Simulation summary

r2SCAN run on YAu3F12 (R-3c) finished: shortest Au–F bond length = 1.90 Å, shortest Y–F bond length = 2.30 Å